{"compound": "ZnCdSSe", "space_group": "Pmm2", "system": "neutral Zn vacancy (VZn) (site 3 of 3), 24-atom simulation cell, with respect to the elemental phases", "method": "PBEsol+D3(BJ)", "E_f [eV]": 3.39}
{"compound": "CrCu2S4", "space_group": "I-42m", "system": "freestanding sheet, 3-layer stack", "method": "optB88-vdW", "ionization energy [eV]": 5.54}
{"compound": "Ta8Au", "space_group": "I4/mmm", "system": "(001) surface, 3.4 Å film", "method": "r²SCAN", "work function [eV]": 3.88}
{"compound": "Nb2CSe2", "space_group": "P-3m1", "system": "freestanding sheet, 1L", "method": "vdW-DF-C09", "average DOS within approximately ±0.2 eV of the Fermi level [states/eV per atom]": 0.189}
{"compound": "sodium hydrogen fluoride (NaHF2)", "space_group": "Pnnm", "method": "HSE", "calculated widest DOS gap near the Fermi level E_F [eV]": 9.371, "calculated ε(lowest unoccupied) − ε(highest occupied) [eV]": 9.371}
{"compound": "Au2KCs", "space_group": "P4/mmm", "method": "MS2", "mean atomic volume [A^3/atom]": 34.8}
{"compound": "Ca3As2P", "space_group": "P-62m", "system": "substitutional La on the Ca site (LaCa) (site 2 of 2), substitution level 1/18", "method": "GGA-PBEsol", "substitutional energy [eV]": -0.41}
{"compound": "CuCs5Sb2", "space_group": "R-3m", "system": "(11-20) facet, 12.7 Å thick film", "method": "GGA-PBEsol", "remark": "doubtful: a label or description may not fit the structure that was computed", "calculated band-gap energy [eV]": 0.45}